First-principles data

RPBE//rev-vdW-DF2 predicts that the reaction CH3OH* → CH3* + OH* on Ru(0001) precovered with 3.1 Me-amd per nm² (1.59 nm² cell, Me-amd: N,N'-dimethylacetamidinate) (remark: not checked against measurements) has an energy of reaction with all species adsorbed separately of 0.57 eV.
r2SCAN predicts that an O atom (bonded to 2 In and 2 Ga; 3.74 Å from the defect) at an O vacancy holding one H (charge -1; as H on metal; the missing O was bonded to 1 In and 2 Ga; nearest metals Ga at 1.8 Å, Ga at 2.0 Å, In at 2.4 Å, Ga at 2.8 Å and In at 3.1 Å) in amorphous ternary oxide containing indium and gallium in a mole ratio of 2 to 1 (remark: not checked against measurements; a learned potential made the glass; it may ionize in a larger cell; metals trap two of the electrons, and in HSE06 such forms are almost never as stable as charge +1; without the cell's charged background, about 0.2 eV higher per unit of positive charge; with the core hole its sign may differ) has an initial-state O 1s core-level binding energy shift relative to the O average in the defect-free film of -0.13 eV and an initial-state chemical shift of the O 1s XPS binding energy from the same atom's defect-free value of -0.27 eV.
r2SCAN+rVV10 predicts that the etch step (*Si)SiH3 + *Ge-H → *Si-*Ge + SiH4(g) (SiH4 leaving, with a neighbour's H; once the site has reacted with 2 H2) on Si0.5Ge0.5(100)-(2×1):H (one H per dimer atom) (Si–H = 1.48/1.49/1.49 Å and Si–Si = 2.35 Å at the reacting Si before scission of its 2.35 Å bond, 1.22 nm² supercell) (remark: may include the relief of strain in an etched pit; one random arrangement of the alloy) has a zero-point energy correction to ΔE_rxn, products separated of -0.07 eV.
LAK on r2SCAN geometries predicts that a hydroxyl's H at interstitial H (charge +1) in amorphous ternary oxide containing indium and gallium in a mole ratio of 3 to 1 (remark: such values missed their lab check, which had only other elements; a learned potential made the glass; some sites aren't minima in HSE06; some sites include a lasting rearrangement of the glass) has a mean magnitude of the ²H quadrupolar coupling constant C_Q over 33 sites of 0.237 MHz, a ²H C_Q magnitude (min. of 33 sites) of 0.135 MHz, a max. absolute ²H QCC (C_Q, 33 sites) of 0.288 MHz, a ²H C_Q magnitude std. dev. (1σ, 33 sites) of 0.041 MHz, a ²H quadrupole coupling e²qQ/h (C_Q), average magnitude over the 9 sites with the H-bearing O bonded to 2 In and 1 Ga of 0.230 MHz and a size of the quadrupole coupling C_Q of ²H, mean over the 17 sites where its O is bonded to 3 In of 0.233 MHz.
r2SCAN+rVV10 on rescaled r2SCAN geometries predicts that the F interstitial in vanadium [Im-3m] (energetically preferred site, F with 6 neighboring V, referenced to F2 gas) (remark: not checked against measurements; run without spin, though r2SCAN would give the crystal moments) has an E_sol (no ZPE) of -2.59 eV and a ΔE_sol (with r2SCAN ZPE correction) of -2.55 eV.
r2SCAN+rVV10 on rescaled rev-vdW-DF2 geometries gives outward diffusive transport of H at the mixed Si–Ti termination of TiSi(210) (axes b < c < a, the most weakly bound atom of an adsorbed layer of 10.3 H atoms/nm² (10 per cell), with the others left on the surface, from its most stable site 2.15 to 4.3 Å deep to that up to 2.15 Å deep) (remark: not checked against measurements; the saddle leads to a state with another adatom moved) an overall ΔE‡ (no ZPE correction) of 0.77 eV.
HSE06 gives Ag-doped polar orthorhombic HfO2 (Pca2₁) with Ag on 6.25% of cation sites and charge-compensating vacancies on 4.69% of O sites (zero stress, one Hf30Ag2O61 special quasirandom structure (SQS)) (remark: not checked against measurements) a computed electronic band gap (counting any defect levels) of 4.0 eV.
PW6B95-D3(BJ)//ωB97X-D3(BJ) predicts that the gas-phase protolysis Hf(OH)I3 + H2O → Hf(OH)2I2 + HI (remark: the same calculation in ωB97M-V missed its lab check on activation energies) has an activation enthalpy at 298 K relative to the separated reactants on the singlet surface of 24.1 kJ mol⁻¹.
LC-ωPBE-D3(BJ)/SMD//B3LYP-D4 with no outer waters predicts that the aqueous conversion of [Cd(C6H5O2)(H2O)4]⁺ (distorted octahedral, singlet, ligand bound by 1 phenolic O and 1 phenolic OH, protonated at coordinated phenolic O) to [Cd(C6H5O2)(H2O)5]⁺ (octahedral, singlet, ligand bound by 1 phenolic O, protonated at phenolic O) (balanced by liquid water; ligand, in any protonation state: catecholate) (remark: not checked against measurements) has a standard free energy change ΔG° at 25 °C of 9.3 kJ mol⁻¹.
LAK on r2SCAN geometries gives an O atom (bonded to 1 In, 1 Ga and 1 Zn; 2.70 Å from the defect) at an O vacancy holding one H (charge +1; as H on metal; the missing O was bonded to 2 In, 1 Ga and 1 Zn; nearest metals In at 2.0 Å, Zn at 2.1 Å, In at 2.4 Å, Ga at 3.0 Å and Ga at 3.3 Å) in amorphous In-Ga-Zn oxide (In:Ga:Zn = 1:3:2) (remark: such values missed their lab check; a learned potential made the glass) an electric quadrupole coupling constant C_Q of the O-17 nucleus of 4.26 MHz.
HSE06 on r2SCAN geometries predicts that an extra Co atom in amorphous MgAl2O4 (Fermi level at mid-gap) (remark: not checked against measurements; a learned potential made the glass) has a charge state with the lowest formation energy of 2 e.
binary-encounter-Bethe (BEB) theory on Hartree-Fock orbitals with an ωB97M-V threshold gives gaseous Al(NMe2)2 (name: bis(dimethylamido)aluminium) (remark: this method missed its lab check) a peak total electron-impact ionisation cross-section of 18.7 Å².
r2SCAN+rVV10 gives a free-standing (001) film of 6 cation layers cut from polar orthorhombic (Pca21) ZrO2 (polar axis c, with 2 × (OH⁻ added on the positive face and H⁺ added on the negative face) per 27 Å² cell, faces named by its polarization as cut) (remark: not checked against measurements; the film left that phase as it relaxed, and what it became depends on the search; rough, as the bare film leaves this phase) a total-energy change per pair of compensating surface charges, relative to the bare film, with H2O consumed (negative if favored) of -2.123 eV.
r2SCAN gives copper impurity on a silicon site at a pure-edge Lomer dislocation in silicon [Fd-3m] (Burgers vector 1/2⟨110⟩, line along ⟨110⟩, glide plane (001), core structure: 5/7 ring, one defect per 15.4 Å of line) (remark: not checked against measurements; the crystal between the cell's cores is strongly sheared) an ε(0/-1) − E_VBM,bulk at the core of 0.34 eV, a +1/0 charge-state transition energy in the bulk crystal, away from the dislocation, referenced to the bulk valence band edge of 0.09 eV, a 0/-1 charge-state transition energy in the bulk crystal, away from the dislocation, referenced to the bulk valence band edge of 0.30 eV and a -1/-2 charge-state transition energy in the bulk crystal, away from the dislocation, referenced to the bulk valence band edge of 0.74 eV.
LDA predicts that polar orthorhombic (Pca21) Hf0.25Zr0.75O2 with Mg on 6.25% of the cation sites and compensating vacancies on 3.12% of the O sites (stress-free, one quasi-random Zr23Hf7Mg2O62 cell, uniform polarization reversal through the tetragonal structure) (remark: not checked against measurements) has an activation barrier for ferroelectric switching of 18.1 meV per formula unit, an energy of the switched state referenced to the as-built state, dopants staying on the same sites of 6.0 meV per formula unit and a half the switched polarization along c of 47.1 μC/cm².
HISS predicts that N_O defect near the interface between amorphous HfO2 and the amorphous In3GaZn2O8 beneath it (layer: amorphous HfO2, distance from interface 1: 0.5 Å, bonded atoms: 2 Hf + 1 In + 1 Zn) (remark: one site in one model; includes a wider rearrangement of the stack; the same calculation in HSE06 missed its lab check) has an effective correlation energy U (negative for negative-U behavior), charge state 0 of -0.94 eV.